MgHfIr2 [Fm-3m]
functional: DFT-PBEsol
compression modulus: 206 GPa